{"formula": "LaThCo4B4", "sg": "P4/mmm, no. 123", "case": "(001) face, spin polarization neglected", "xc": "r²SCAN", "work function [eV]": 2.0}
{"formula": "LiTiMoS4", "sg": "Imma, no. 74", "xc": "r²SCAN", "cell volume per atom [A^3/atom]": 19}